Simulation summary

## diamond cubic Si (Fd-3m), Au on Si's site next to B on Si's site, charge 0, spin 1, about C1 symmetry, nucleus: Si with 4 Si at 2.35 to 2.39 Å, 3.6 Å from the atom with the most spin
DFT-HSE06 results
remark: the ground state is unsure; the isotropic part lacks core polarization
smallest-magnitude principal value of the ²⁹Si hyperfine tensor: -15.2 MHz
²⁹Si A-tensor principal component of second-largest magnitude: -15.6 MHz
largest-magnitude principal component of A(²⁹Si): -25.0 MHz

## alpha-quartz SiO2, V_O–V_O center, charge -1, spin 1/2, about C2 symmetry, nucleus: Si with 3 O at 1.66 to 1.68 Å and 1 Si at 2.53 Å, 2.53 Å from the atom with the most spin, mean of 2 alike
DFT-HSE06 results
remark: the isotropic part lacks core polarization
smallest-magnitude principal value of the ²⁹Si hyperfine tensor: -510 MHz
²⁹Si A-tensor principal component of second-largest magnitude: -518 MHz
largest-magnitude principal component of A(²⁹Si): -572 MHz